DFT results

Formula, Space group, Functional, Remark, Pugh ratio (K/G), v_l [km/s], Transverse sound velocity [km/s], Mean acoustic wave velocity [km/s], T_D [K], Minimum lattice thermal conductivity [W/m-K]
cubic Laves phase YbFe2, Fd-3m, r²SCAN, "metallic, and in good metals electrons carry most of the heat", 2.06, 3.52, 1.91, 2.13, 249, 0.63
barium aluminum germanide (Ba5Al5Ge), P-6m2, r²SCAN, "metallic, and in good metals electrons carry most of the heat", 1.72, 3.66, 2.10, 2.33, 220, 0.44
Cr3GeC, Cmcm, r²SCAN, "metallic, and in good metals electrons carry most of the heat", 1.48, 6.26, 3.73, 4.13, 541, 1.5
Sn2Se3S, Pm, r2SCAN+rVV10, -, 1.62, 3.31, 1.92, 2.13, 216, 0.46
Ga2CrS4, P-1, r2SCAN+rVV10, -, 1.77, 4.38, 2.49, 2.77, 303, 0.70
Mg-Cu-Zn compound MgCu2Zn, Fm-3m, r²SCAN, "metallic, and in good metals electrons carry most of the heat", 2.56, 4.84, 2.45, 2.75, 343, 0.95
Y8SiSe3S4, R-3m, r²SCAN, "metallic, and in good metals electrons carry most of the heat", 1.67, 5.55, 3.20, 3.55, 374, 0.83
La-Hf compound La3Hf, I4/mmm, r²SCAN, "metallic, and in good metals electrons carry most of the heat", 1.71, 2.89, 1.66, 1.84, 173, 0.34
V2P5O16, P2/c, r2SCAN+U, "metallic, and in good metals electrons carry most of the heat", 1.12, 5.97, 3.81, 4.19, 519, 1.3
tantalum rhodium germanide (TaRhGe), F-43m, r²SCAN, -, 2.54, 5.19, 2.64, 2.96, 340, 0.87
Ca-Pd-Pt compound Ca2Pd3Pt, R-3m, r²SCAN, "metallic, and in good metals electrons carry most of the heat", 2.50, 4.48, 2.29, 2.57, 288, 0.71
Mg-Ni-In compound Mg6Ni2In, Immm, r²SCAN, "metallic, and in good metals electrons carry most of the heat", 1.96, 4.77, 2.63, 2.93, 327, 0.78
Sc-Pt-Au-Zn compound Sc4Pt2AuZn, R-3m, r²SCAN, "metallic, and in good metals electrons carry most of the heat", 2.97, 4.31, 2.08, 2.34, 264, 0.68
BaIn8, I4/mmm, r²SCAN, "metallic, and in good metals electrons carry most of the heat", 3.28, 2.67, 1.24, 1.40, 136, 0.31
C8H10F3N3O3, P-1, r2SCAN+rVV10, -, 2.88, 3.46, 1.69, 1.90, 267, 0.85
barium copper silver antimonide (Ba2Cu3AgSb4), P-4m2, r2SCAN+rVV10, "metallic, and in good metals electrons carry most of the heat", 2.22, 3.79, 2.01, 2.25, 232, 0.52